DFT results

When interstitial O in the SiO2/Si(111) interface region (0.9 Å into the Si from interface 1, bonded to 2 Si at charge 0) is calculated with TASK (remark: one site in one model; shallow levels aren't counted; the defect moves or rebonds away from this site), the stable charge q for E_V ≤ E_F ≤ E_C of Si is 0.00 e.
We ran r2SCAN+rVV10 on an MFM capacitor at V = 0 (film: Pca21 Hf0.5Zr0.5O2 (001), both electrodes: RuO2 (100) with O termination) (8 cation planes thick, ordered alloy, rutile RuO2 strained to fit the film, abrupt single-domain model, polarization counted from cubic fluorite, with 1 O removed for each outermost cation at its top interface, polarized toward the top interface) (remark: not checked against measurements; an electrode reconstructed; an energy is sensitive to spin; the reference film became distorted at an interface; includes any change in the interface's reconstruction) and found that its energy relative to the stoichiometric interface (O2 reference at 0 K, uncorrected) is 3.06 eV per O removed.
We ran DFT-LDA on wurtzite-type GaN with lithium substituted on 8.33% and tantalum on 8.33% of the cation sites (0 GPa, one Ga40Li4Ta4N48 quasirandom supercell, lowest of the unconstrained ferroelectric switching paths found, 48 formula units) (remark: not checked against measurements) and found that its ΔE_sw (switching barrier) is 84.4 meV per formula unit.
When an O atom (of a hydroxyl; neighbours In at 2.24 Å (which has 6 O), In at 2.37 Å (6 O), In at 2.46 Å (6 O); H at 0.971 Å; 0.97 Å from the defect) at interstitial H (charge +1; as a hydroxyl; nearest metals In at 2.7 Å, Zn at 2.7 Å, In at 2.8 Å, In at 2.9 Å and In at 3.2 Å) in amorphous indium-zinc oxide (5:1 In:Zn) (1 eV broadening, energies calibrated against the measured ZnO peak) is calculated with LAK with a full core hole on r2SCAN geometries (remark: not checked against measurements; a learned potential made the glass; includes a lasting rearrangement of the glass), the absolute height of the 1st of 2 peaks in the oxygen K-edge absorption spectrum is 1.52 Mb and the oxygen K-edge photoabsorption cross section at peak 2 of 2 is 0.85 Mb.